{"compound": "KNa2GaH6", "space_group": "Fm-3m, No. 225", "method": "r2SCAN", "electron effective mass m* [m_e]": 0.37}
{"compound": "Fe3CoPtNi5", "space_group": "Pm", "method": "MACE-MPA-0 (machine-learned potential)", "ΔH_f [eV atom⁻¹]": -0.05}
{"compound": "La3Ir2", "space_group": "R-3, No. 148", "system": "barium substitutional on lanthanum (14-fold site), 1 in 18", "method": "PBEsol", "substitution energy [eV]": 0.98}
{"compound": "Zr2Ta2WC5", "space_group": "C2/m, No. 12", "system": "titanium substitutional on zirconium, 1 in 6", "method": "r2SCAN", "substitution energy [eV]": 0.20}
{"compound": "(001)-oriented Hf2VC3 surface", "space_group": "I4/mmm, No. 139", "system": "13.3 Å film", "method": "PBEsol", "N(E) within ~0.2 eV of E_F [states/eV per atom]": 0.316}
{"compound": "cubic palladium diselenide", "method": "PBEsol", "N(E) within ~0.4 eV of E_F [states/eV per atom]": 0.591}
{"compound": "Ba2MgCu3As4", "space_group": "P-4m2, No. 115", "system": "neutral carbon interstitial, 30-atom cell, from the pure elements", "method": "PBEsol", "defect formation energy [eV]": 3.61}
{"compound": "V3RuRh4", "space_group": "Amm2, No. 38", "system": "neutral vanadium monovacancy (site 1 of 3), 32-atom cell, from the pure elements", "method": "PBEsol", "defect formation energy [eV]": 3.01}
{"compound": "NaRhS2", "space_group": "R-3m, No. 166", "system": "neutral oxygen interstitial, 28-atom cell", "method": "GW (G0W0@HSE06)", "calculated largest energy gap near the Fermi level [eV]": 2.601, "calculated E_LUMO − E_HOMO [eV]": 2.601}
{"compound": "NiAg2Cu4", "space_group": "I4mm", "system": "neutral Cu-on-Ni antisite, 35-atom cell", "method": "HSE06", "N(E) within ~0.4 eV of E_F [states/eV per atom]": 0.243}
{"compound": "PtAg5", "space_group": "P4/mmm, No. 123", "system": "neutral platinum monovacancy, 24-atom cell", "method": "HSE12s", "N(E) within ~0.4 eV of E_F [states/eV per atom]": 0.262}
{"compound": "PtAg3", "space_group": "Pm-3m", "system": "Mo substituting for Pt, 25% Mo", "method": "r²SCAN+D3(BJ)", "N(E) within ~0.4 eV of E_F [states/eV per atom]": 0.353, "degree of spin polarisation around E_F [%]": -3.14, "total spin moment m_s of the cell [μB]": 4.222, "max. atomic spin moment m_s [μB]": 3.245}